Calculated properties

Task: estimate the r²SCAN result for Y₃Ir₂Ga₇ (space group Cmmm).
Answer: calculated VBM–CBM gap 0.00 eV

Task: estimate the HSE06 result for Mg₂CoNpO₆ (space group R3).
Answer: calculated VBM–CBM gap 2.92 eV

Task: estimate the r²SCAN result for Sr₃InAlSi₂ (space group Imm2).
Answer: calculated VBM–CBM gap 0.00 eV

Q: What does HSE06 give for C₁₂H₁₆N₄NiO₄S (space group C2/c)?
A: The calculated VBM–CBM gap is 4.71 eV.

Task: estimate the r²SCAN result for Ta₃MoFe₂ (space group P4/mmm).
Answer: calculated VBM–CBM gap 0.00 eV

Q: What does HSE06 give for Ca2HfS4 (space group Cmmm)?
A: The calculated VBM–CBM gap is 2.65 eV.

Task: estimate the GW (G0W0@r2SCAN) result for ordered SrTe₀.₂₅S₀.₇₅ (space group R3̄m).
Answer: calculated VBM–CBM gap 3.18 eV

Q: What does HSE06 give for Na6CdSn2 (space group C2/m)?
A: The calculated VBM–CBM gap is 0.00 eV.